gaseous RhH(chd)⁻, anion of: (1,3-cyclohexadiene)hydridorhodium / ωB97M-V//ωB97X-D3(BJ) / multiplicity of the electronic ground state: 2
gaseous CrF3⁺, cation of: chromium trifluoride / ωB97M-V//ωB97X-D3(BJ) / multiplicity of the electronic ground state: 3
gaseous Mn(iPr-amd)⁺, cation of: (N,N'-diisopropylacetamidinato)manganese / ωB97M-V//ωB97X-D3(BJ) / multiplicity of the electronic ground state: 6
gaseous CH2=CF⁺, cation of: 1-fluorovinyl radical / ωB97M-V//ωB97X-D3(BJ) / multiplicity of the electronic ground state: 1
gaseous In(tBu)2⁺, cation of: bis(tert-butyl)indium / ωB97M-V//ωB97X-D3(BJ) / multiplicity of the electronic ground state: 1
gaseous NHtBu⁺, rearranged, cation of: tert-butylaminyl radical / ωB97M-V//ωB97X-D3(BJ) / multiplicity of the electronic ground state: 1
gaseous Ir(iPr-amd)⁻, rearranged, anion of: (N,N'-diisopropylacetamidinato)iridium / ωB97M-V//ωB97X-D3(BJ) (remark: a ground state's spin is unsure) / multiplicity of the electronic ground state: 2
gaseous Co(O2CH)⁺, cation of: (formato)cobalt / ωB97M-V//ωB97X-D3(BJ) / multiplicity of the electronic ground state: 4
gaseous Os(OH), name: hydroxoosmium / ωB97M-V//ωB97X-D3(BJ) / multiplicity of the electronic ground state: 4
gaseous MoH2Cl2⁻, anion of: dichlorodihydridomolybdenum / ωB97M-V//ωB97X-D3(BJ) / multiplicity of the electronic ground state: 4
gaseous OsS⁻, anion of: osmium monosulfide / ωB97M-V//ωB97X-D3(BJ) / multiplicity of the electronic ground state: 4
gaseous MgCp⁻, anion of: (cyclopentadienyl)magnesium / ωB97M-V//ωB97X-D3(BJ) / multiplicity of the electronic ground state: 1
gaseous Ni(mmp)2, mmp: 1-methoxy-2-methyl-2-propoxo / ωB97M-V//PBE0-D3(BJ) / ground-state spin multiplicity (2S+1): 3
gaseous RhO(acac), acac: acetylacetonate / ωB97M-V//ωB97X-D3(BJ) / ground-state spin multiplicity (2S+1): 3
gaseous MoCp2(NH2), name: amidobis(cyclopentadienyl)molybdenum / ωB97M-V//ωB97X-D3(BJ) / multiplicity of the electronic ground state: 2
gaseous Co(O)H, name: hydridooxocobalt / ωB97M-V//ωB97X-D3(BJ) / multiplicity of the electronic ground state: 5